Computed values

| formula | space group | system | method | result |
|---|---|---|---|---|
| TaWSSe3 | P-3m1 | at 8 GPa | r²SCAN+rVV10 | computed band-gap energy 0.00 eV |
| Mn₄ScLuC₄ | F222, no. 22 | +1.2% (001) biaxial strain | GGA-PBEsol | volume 10.8 Å3/atom |